Within DD-RSH-CAM, Bi on In's site in InAl7N8 [Cm] (an ordered alloy) is found to have a FWHM at room temperature of the luminescence from electron capture by a centre of charge +2 of 0.65 eV.
Ir on Al's site in zinc-blende AlAs [F-43m] was studied in HSE06, where its FWHM at room temperature of the luminescence from electron capture by a centre of charge +1 equals 0.29 eV.
Within HSE06, the Cu_Y defect in Al₃YN₄ [Cm] (alloy with ordered site occupancies) (remark: this method missed its lab check on levels) is found to have a FWHM at room temperature of the luminescence from electron capture by a centre of charge 0 of 0.50 eV.
The Ce_Zr defect in monoclinic zirconia was studied in DD-RSH-CAM (remark: not checked against measurements), where its photoluminescence linewidth at room temperature for recombination of a valence-band hole with the defect in charge state -1 equals 0.76 eV.
Within DD-RSH-CAM, the Pd_Ga defect in corundum-type gallium oxide is found to have a photoluminescence linewidth at room temperature for recombination of a valence-band hole with the defect in charge state 0 of 0.73 eV.
Within DD-RSH-CAM, Ge on B's site in h-BN [P63/mmc] (remark: this method missed its lab check on levels) is found to have a photoluminescence linewidth at room temperature for recombination of a valence-band hole with the defect in charge state 0 of 0.85 eV.
Within DD-RSH-CAM, the Wᵢ defect in wurtzite aluminum nitride [P6₃mc] (remark: a lower state may be missing; this method missed its lab check on levels) is found to have a photoluminescence linewidth at room temperature for recombination of a valence-band hole with the defect in charge state +1 of 0.58 eV.
Mo on Ti's site in cubic SrTiO3 [Pm-3m] was studied in DD-RSH-CAM, where its photoluminescence linewidth at room temperature for recombination of a valence-band hole with the defect in charge state +1 equals 0.76 eV.
The As_N defect in ordered Sc₀.₁₂₅Al₀.₈₇₅N [Cm] (atomically ordered alloy, substitution at the 2a Wyckoff site, 4 neighbouring Al atoms, average site–Al distance 1.94 Å) was studied in DD-RSH-CAM, where its FWHM at room temperature of the luminescence from electron capture by a centre of charge +1 equals 0.59 eV.
Within HSE06, the La_Si defect in zinc-blende Ge₀.₅Si₀.₅ [F-43m] (remark: not converged with the cell's size; a charge may not be stable; not checked against measurements) is found to have a FWHM at room temperature of the luminescence from electron capture by a centre of charge 0 of 0.28 eV.
Si on Ba's site in tetragonal BaTiO3 [P4mm] was studied in DD-RSH-CAM (remark: the perfect host is probably unstable at 0 K), where its photoluminescence linewidth at room temperature for recombination of a valence-band hole with the defect in charge state +1 equals 0.83 eV.
Within DD-RSH-CAM, the In_Si defect in β-silicon nitride (remark: a lower state may be missing; this method missed its lab check on levels) is found to have a FWHM at room temperature of the luminescence from electron capture by a centre of charge 0 of 0.71 eV.
Within HSE06, the Ta_Mg defect in sellaite (magnesium fluoride) is found to have a photoluminescence linewidth at room temperature for recombination of a valence-band hole with the defect in charge state +1 of 0.84 eV.
Within HSE06, the Moᵢ defect in YAG garnet (remark: a lower state may be missing; this method missed its lab check on levels) is found to have a FWHM at room temperature of the luminescence from electron capture by a centre of charge +4 of 0.76 eV.
Within HSE06, the Asᵢ defect in 4H-silicon carbide (remark: a lower state may be missing; the guest may have taken a host atom's site; this method missed its lab check on levels) is found to have a FWHM at room temperature of the luminescence from electron capture by a centre of charge +2 of 0.52 eV.
Fe on Cd's site in wurtzite CdS [P63mc] was studied in HSE06 (remark: this method missed its lab check on levels), where its FWHM at room temperature of the luminescence from electron capture by a centre of charge +1 equals 0.35 eV.